At the DFT-HSE06 level, an O atom (bonded to 1 Si at 1.60 Å and 1 Hf at 2.03 Å with an angle of 100°; 4.4 Å from the defect's centre; 0.7 Å into the amorphous SiO2 from the interface) at an O vacancy (charge 0; 0.6 Å into the amorphous SiO2 from the interface) in a stack of (100)-oriented orthorhombic Hf₀.₅Zr₀.₅O₂ on amorphous SiO₂ (remark: one small model of the interface; the alloy is an ordered stand-in; includes a wider rearrangement of the stack) shows an O IAO charge (ground state) of -0.87 e.